Simulation summary

[rev-vdW-DF2] IrSbS (Pmn2_1), Se_S defect, site fraction 1/8 (remark: doubtful: it includes the strain energy of another functional's geometry): ΔE_sub = 0.35 eV
[PBE+D3(BJ)] InSbTe3, Cl_Te defect (next to 3 In and 3 Sb) in a sheet, site fraction 1/12 (remark: doubtful: it includes the strain energy of another functional's geometry): ΔE_sub = -1.03 eV
[SevenNet-0 (machine-learned potential)] lithium fluoride (I4/mmm), Zn_Li defect, +0.5% biaxial strain in the (001) plane, 1/16 doping: ΔE_sub = 4.13 eV
[PET-OMat-S (machine-learned potential)] In2GaAlO6 (R3), Hg_Al defect, site fraction 1/4: ΔE_sub = 8.01 eV
[PBE+D3(BJ)] Mg7ZnO8 (P2/m), F substituting for O (site 4 of 4), 1 in 16 (remark: doubtful: it includes the strain energy of another functional's geometry): ΔE_sub = 2.16 eV
[PBEsol] Ba2NbTiO6 (P4/mmm), Ta_Ti defect, site fraction 1/4: ΔE_sub = 0.96 eV
[rev-vdW-DF2] lutetium dihydride (I4/mmm), Y_Lu defect, -2% biaxial strain in the (001) plane, 1/8 doping: ΔE_sub = -0.02 eV
[PBE] Ga2S2Te (I4_1md), Pb_Ga defect, site fraction 1/12: ΔE_sub = 1.50 eV